Computed values

clean (1̄11) face of HfO₂ in the monoclinic phase, surface Hf atom (bonded to 6 O, and to F of the adsorbate; 1.3 Å below the adsorbate-free surface's top heavy atom) beside reacted HF (split into F (on Hf) and H (on O)), coverage 0.76 per nm² / r²SCAN ΔSCF on r²SCAN+rVV10 geometries (remark: its lab check passed, but had no case like this; its calibration, in a metal, may not carry over; other products may be lower; less sure for a transition metal in a compound) / Hf 4f7/2 XPS peak position on a binding-energy scale zeroed at the adsorbate-free surface's vacuum level and calibrated with one measured line: 21.53 eV